First-principles data

monoclinic Th₂TlCs₃Te₆ [C2/m]; DFT-HSE06; calculated band gap: 1.35 eV
hexagonal ordered Sr₀.₅Ca₀.₅Pt [P-6m2]; DFT-r2SCAN; absorption of a small sphere in water (400 to 700 nm): 18 μm²/μm³; absorption of a small sphere in water (700 to 1350 nm): 7.6 μm²/μm³
hexagonal RhMgP [P-62m]; DFT-r2SCAN; reflectance (450 nm): 36 %; reflectance (550 nm): 46 %; reflectance (633 nm): 55 %; reflectance (650 nm): 56 %
monoclinic Ag₂VO₈P₂ [P2₁/c]; r2SCAN+U; elastic constant (C44): 18.1 GPa; elastic constant (C55): 37.5 GPa; elastic constant (C66): 22.5 GPa; elastic constant (C15): 14.7 GPa; elastic constant (C25): -0.3 GPa; elastic constant (C35): -5.3 GPa